r²SCAN gives C_B in c-boron nitride (total spin moment of 1 μB in the 0 charge state and 0 μB in the -1 charge state) (remark: one charge is never the lowest (negative U); this method missed its lab check) a transition level ε(0/-) measured from the VBM of 4.53 eV and a transition level ε(0/-) measured down from the CBM of 0.47 eV.
ωB97M-V/SMD//B3LYP-D4 predicts that the splitting of the silicon model compound Si(SiH3)F2-SiH3 at the Si-Si bond by the HF2⁻ anion in water (4 additional explicit water molecules, 1 M etchant, associative mechanism) (remark: this method missed its lab check) has an E(TS4) − E(separated reactants), 2 H transfers of -33.3 kJ mol⁻¹ and an electronic energy of the product complex relative to the isolated reactants of -196.1 kJ mol⁻¹.
HSE gives P on S's site in zinc-blende ZnS (F-43m) (net spin 1 μB at charge +2 and 0 μB at charge +1) (remark: one charge is never the lowest (negative U); such energies were too low in their lab check) a vertical emission energy for radiative electron capture at charge state +2 of 2.61 eV and a vertical photoionization energy for hole emission from charge state +2 of 0.77 eV.
HSE predicts that interstitial oxygen near the interface of SiO2 with Si0.75Ge0.25(001) pseudomorphically strained to Si (1.8 Å inside the Si0.75Ge0.25 from interface no. 1, bonded to 2 Si for the 0 charge state, to 2 Si for the -2 charge state) (remark: one site in one model; one charge is only metastable; the defect moves or rebonds away from this site; its depth differs with its charge; this method missed its lab check) has a thermodynamic charge-state transition energy (0/-2) from the valence band top of Si0.75Ge0.25 of 2.43 eV, a distance below the Si0.75Ge0.25 CBM of the Fermi level at which charge states 0 and -2 have equal formation energy of -1.52 eV, a (0/-2) charge transition level above the a-SiO2 VBM of 6.21 eV and a conduction band minimum of amorphous SiO2 minus the (0/-2) charge transition level of 1.26 eV.
HSE06 on r2SCAN geometries gives an O atom (bonded to 1 In and 2 Ga; 2.34 Å from the defect) at an O vacancy holding one H (charge -1; as H on metal; the missing O was bonded to 3 Ga; nearest metals Ga at 1.6 Å, In at 2.2 Å, Ga at 2.3 Å, Ga at 2.9 Å and Ga at 3.4 Å) in amorphous indium-gallium oxide (1:2 In:Ga) (remark: such values missed their lab check; a learned potential made the glass; metals trap two of the electrons, and in HSE06 such forms are almost never as stable as charge +1) a NQCC C_Q for ¹⁷O of 5.34 MHz.
RPBE ΔSCF on r2SCAN+rVV10 geometries predicts that a C atom (in C2H5; bonded to 2 H and C, and to 3 Ta of the surface) of reacted ZnEt2 (split into C2H5Zn (on Ta) and C2H5 (on Ta)) on bare Ta(110) (coverage 0.81 per nm²) (remark: its lab check passed, but had no case like this; other products may be lower) has a C 1s BE (vs. E_F, one-point calibration to experiment) of 284.58 eV.
r2SCAN+rVV10 predicts that substitutional La_Hf defect at the (010) 180° domain wall of Pca2_1 HfO2 (tetragonal pattern retained, polar layers in registry, -2% biaxial strain perpendicular to the polar axis, charge state -1, defect at fractional (0, 0, 0) of the non-polar parent, 52 Å² of wall area per defect, wall motion with oxygen remaining inside its cation tetrahedron) (remark: not checked against measurements) has an energy barrier for moving the defect-free domain wall over the same wall area of 0.163 eV.
HSE gives Ge on Ga's site with added H near the interface of SiO2 on the polar faces of GaN (3.2 Å deep in GaN, interface 1, Ga-face (0001) GaN/SiO2) (remark: one site in one model; not checked against measurements) a binding energy E_b referenced to an isolated H atom, positive for a bound state, with the defect charge unchanged at +1 of 0.73 eV, a binding energy E_b referenced to an isolated H atom, positive for a bound state, with the defect charge unchanged at 0 of 0.42 eV, an E_bind(H) (relative to the isolated atom, ε_F at the VBM of GaN, positive if exothermic) of 3.17 eV, an energy gain on capture of a neutral H atom from vacuum (Fermi level at the centre of the GaN gap, positive if exothermic) of 1.56 eV and a binding energy relative to an isolated H atom with the Fermi level at the conduction band minimum of GaN (positive = bound) of 0.46 eV.
r²SCAN predicts that an O atom (bonded to 1 Ga and 2 Zn; 2.72 Å from the defect) at an O vacancy (charge 0; the missing O was bonded to 3 Ga and 1 Zn; nearest metals Ga at 1.6 Å, Ga at 1.7 Å, Ga at 2.1 Å, Zn at 2.4 Å and Ga at 3.1 Å) in amorphous Ga-Zn oxide (Ga:Zn = 1:2) (remark: not checked against measurements; a learned potential made the glass; with the core hole its sign may differ) has an initial-state O 1s core-level binding energy shift relative to the O average in the defect-free film of 0.01 eV and an initial-state O 1s core-level binding energy shift relative to the same atom in the defect-free structure of -0.02 eV.
HSE06 on r2SCAN+rVV10 geometries predicts that monolayer PbSnS2 in the SnS structure, Sn and S on top, Pb and S at the bottom (optimized from a polar starting geometry) (remark: not checked against measurements) has a VBM relative to the vacuum level above, at 0.80 of the Γ–X line measured from Γ of -5.148 eV and a conduction band minimum at 0.85 of the way along Γ–Y relative to the top vacuum level of -3.055 eV.
harmonic transition-state theory on rev-vdW-DF2 gives the reaction ZrCp2Cl2* → ZrCp2Cl* + Cl* on Al-terminated D023-ZrAl3(110) (remark: this method missed its lab check on barriers; the barrier may be too low, as DFT didn't follow the whole path) a log10 of the forward rate constant in s⁻¹ at 200 °C of 7.6, a log10 of the forward rate constant in s⁻¹ at 300 °C of 8.3, a log10 of the forward rate constant in s⁻¹ at 400 °C of 8.9, a log10 of the reverse reaction rate per site in s⁻¹ at unit coverages and 300 °C of 3.7 and a log₁₀ of the surface reaction probability per collision from the gas phase at 300 °C of -0.9.
r2SCAN+rVV10//rev-vdW-DF2 gives IrH(CO)4* on NH-precovered Ir(111), 5.8 NH nm⁻² (supercell area of 1.03 nm²) (remark: the same calculation in rev-vdW-DF2 missed its lab check on clean surfaces; the layer rearranges into a higher form than its reference, and a lower one may exist; an adsorbed state may be short-lived) an adsorption energy, with more negative values meaning stronger binding of -3.38 eV.
r2SCAN+rVV10 predicts that the etch reaction Co(s) + Hhfac(g) → Co(hfac)(g) + 0.5 H2(g) of Co bulk (P63/mmc) has an overall ΔE per removed atom of 2.56 eV.
r2SCAN+rVV10 predicts that the etch step (*O)3SiF + HF(g) + H2O(g) → (*O)2SiF2 + *OH + H2O(g) (HF breaking the Si-O back bond, with H2O as the proton's relay) on amorphous SiO2 with a free OH density of 1.4 nm⁻² (cleavage of the 1.65 Å bond of the Si initially coordinated by F at 1.58 Å and O at 1.63, 1.63 and 1.65 Å, cell area 1.45 nm²) (remark: one patch of a glass that a learned potential made; one site of one small amorphous model; other bonds change too; the surface is metastable, as it has a lower form) has a bond length d_Si–F in the product for the bond formed in the reaction of 1.58 Å and a bond length d_O–H in the product for the bond formed in the reaction of 0.96 Å.
rev-vdW-DF2 predicts that atomic H adsorbed on Si-terminated C54-TiSi2(111) precovered with 13.2 H per nm² (supercell area of 1.82 nm²) (remark: the surface itself rearranges; the layer rearranges into a lower form than its reference; the layer has a lower arrangement that the search missed; the search may have missed a lower arrangement of the layer; may include a further rebuilding of the surface) has a nearest surface Si distance from adsorbate H of 1.51 Å.
HSE06 on r2SCAN geometries gives an In atom (bonded to 6 O at 2.08 to 2.54 Å) in In-Ga-Zn oxide (amorphous, 4:1:1 metal atomic ratio) (defect-free, melt-quenched sample 7) (remark: such values missed their lab check, which had only other elements; a learned potential made the glass) a C_Q (e²qQ/h) of ¹¹⁵In of 214 MHz.
optB88-vdW on rev-vdW-DF2 geometries predicts that an ordered monolayer of the phosphonic acid C4H11O3P (R-PO(OH)2 → RPO3H* + ½ H2, R = butyl) on pristine Ti(0001) (remark: not checked against measurements; r2SCAN+rVV10's magnetism here may be an artefact; a small difference, which magnifies errors; at one density or more, without spin, though the layer may be magnetic; at one density or more, a packing that reacted further is lower, so the layer may not last) has a ΔE per added molecule (3.37 → 3.85 molecules/nm², ΔE < 0 favorable) of -3.8 eV.
ωB97M-V/SMD//B3LYP-D4 predicts that aqueous-phase Ge–O bond cleavage by H2O in the Ge(OH)F2-OSiH3 model cluster for the oxide of SiGe (associative route in pure H₂O, 3 explicit waters in addition to the reactants) (remark: this method missed its lab check; in ωB97M-V/SMD it lies below a neighboring minimum, so is no barrier from that side) has a ΔG(TS3, 2 H transfers) vs. separated reactants at 25 °C of 10.4 kJ mol⁻¹ and a TS4 Gibbs energy ΔG referenced to the separate reactants at 25 °C (transfer of hydrogen) of 10.2 kJ mol⁻¹.
r2SCAN on HSE06 geometries gives Ir_Si in zinc-blende Si0.5Ge0.5 (F-43m) (an ordered alloy, charge 0, spin 1/2, about C3v symmetry, nucleus: Ge with 1 Ir at 2.39 Å and 3 Si at 2.39 Å, 2.39 Å from the atom with the most spin) an integrated spin magnetization in the atom's Voronoi volume of 0.159 electrons.
RPBE predicts that trimolybdenum silicide (Pm-3n) (Cr3Si-type) has an a of 4.927 Å. When Mo3Si (Pm-3n) is measured, a = 4.9 Å (A15).
binary-encounter-Bethe (BEB) theory on Hartree-Fock orbitals with an ωB97M-V threshold predicts that gaseous SnMeI (name: iodo(methyl)tin) (remark: this method missed its lab check) has a σ_max (total electron-impact ionization) of 13.0 Å².
HSE06-D3(BJ) on r2SCAN+rVV10 geometries gives a parallel GaS bilayer in AbbA AbbA stacking (ε_xx = ε_yy = -4%, atomic planes listed from the bottom, A/B/C for anions and a/b/c for cations) (remark: not checked against measurements; sensitive to the layer spacing, which this method didn't relax) a ΔE_stack w.r.t. AbbA BccB of 80.15 meV per unit cell.
r2SCAN+rVV10 predicts that the reaction Sb(CH3)3(g) → Sb(CH3)2* + CH3* (dissociative adsorption) at the two atoms of one dimer (bare Si and bare Si) on 2×1-reconstructed Si(001) with all other surface sites terminated by H (cell area 2.36 nm²) (remark: its k-points omit Γ, so the gap may be too wide) has a top of the slab's occupied states referenced to vacuum before the step of -5.15 eV and an energy of the slab's lowest unoccupied state relative to the vacuum level before reaction of -3.98 eV.
binary-encounter-Bethe (BEB) theory on G0W0 levels//ωB97X-D3(BJ) predicts that gaseous Ir(C5Me5)(C2H4) (name: (ethylene)(pentamethylcyclopentadienyl)iridium) (remark: not checked against measurements) has a total EI cross section (8 eV) of 0.680 Å², a total EI cross section (10 eV) of 2.59 Å², a total EI cross section (12 eV) of 4.93 Å², a total EI cross section (15 eV) of 9.53 Å², a total EI cross section (20 eV) of 18.7 Å² and a total EI cross section (30 eV) of 31.3 Å².
r2SCAN+rVV10 gives the band of the up-and-down vibration of H bonded to three Mo (mixed with the in-plane vibration of H bonded to three Mo; one mode per cell) at the reacting site after the step NMe2* → MeN=CH2* + H* (earlier: NMe2 is adsorbed alone) on bare Mo(110) surface (1.1 nm² surface cell) (remark: the product may have lower forms) an assigned motion's contribution to the vibrational band of 56 %.
r²SCAN gives wurtzite AlN with Zr on 6.25% of the cation sites and compensating vacancies on 2.08% of the cation sites ((0001) film at +2% biaxial strain, one quasi-random Al44Zr3N48 cell, uniform polarization reversal through the layered hexagonal structure) (remark: not checked against measurements) a ΔE_sw (switching barrier) of 209.3 meV per formula unit, an end-point energy difference of the switching path (final minus initial) at fixed dopant arrangement of 0.1 meV per formula unit and a ferroelectric polarization P_s along c, half of the total reversal 2P_s of 115.6 μC/cm².
r²SCAN predicts that cleavage on the (0001) plane of CrSi2 (P6222) (C40 structure, cut between atomic planes 2.10 Å apart, with Cr and Si outermost on both sides) has a traction at a rigid opening displacement of 1.4 Å of 4.91 GPa, a traction at a rigid opening displacement of 1.9 Å of 2.47 GPa, a traction at a rigid opening displacement of 2.6 Å of 1.40 GPa and a traction at a rigid opening displacement of 3.6 Å of 0.42 GPa.
RPBE//rev-vdW-DF2 predicts that SiH2I2* → SiHI2* + H* over Si-terminated tetragonal MoSi2(112) in the presence of 4.0 N(CH3)2 per nm² (supercell area of 1.24 nm²) (remark: the surface itself rearranges) has an activation barrier for the back reaction starting from separately adsorbed products of 0.84 eV.
PBEsol on r2SCAN geometries predicts that niobium in place of an tantalum atom in amorphous TaC (averaged over sites) (remark: not checked against measurements; a learned potential made the glass) has a substitutional defect formation energy (bulk Nb and bulk Ta reservoirs) of -0.05 eV.
PBE0-D3(BJ) on r2SCAN+rVV10 geometries gives the reaction Hf-O + NH3 → Hf-NH2 + H-O of one molecule with one Hf-O bond in glassy Hf2Si2O5N2 (for one 2.24 Å bond chosen for a low-energy transition state, attacked Hf bonded to 6 O, leaving O bonded to 1 Si and 2 Hf at 98° and 142° to that bond) (remark: a learned potential made the glass) a computed band gap at Γ of the host cell before the molecule is added of 4.85 eV, a computed Γ-point band gap of the supercell in the pre-reaction complex of 5.04 eV, a computed transition-state band gap at Γ of 5.14 eV and a computed zone-center band gap of the reacted supercell of 5.23 eV.
optB88-vdW//rev-vdW-DF2 predicts that Ni(CH2CHCH2)Cp adsorbed on Ni/Si-terminated NiSi(111) precovered with 2.6 N(CH3)2 per nm² (supercell area of 1.16 nm²) (remark: the same calculation in rev-vdW-DF2 missed its lab check on clean surfaces) has a formation energy w.r.t. Ni(CH2CHCH2)(C5H5)(g) of -1.46 eV.
PBEsol on HSE06 geometries predicts that Cl_O-Y_Zr in monoclinic zirconia (P2_1/c) (charge -1, spin 1/2, on the O site with 3 Zr at a mean 2.09 Å, about C1 symmetry, nucleus: Zr with 6 O at 2.09 to 2.29 Å and 1 Cl at 2.46 Å, with the most spin) has an integrated spin magnetization in the atom's Voronoi volume of 0.305 electrons.